Calculated properties

| formula | symmetry | method | DOS(E_F) [per eV per atom] |
|---|---|---|---|
| monoclinic Ca6As2N | #14 | r2SCAN+rVV10 | 0.070 |